{"formula": "BaMg2LaFe", "sg": "P4/mmm", "case": "+1% biaxial strain in the (001) plane", "xc": "HSE06 hybrid DFT", "computed E_g [eV]": 0.00}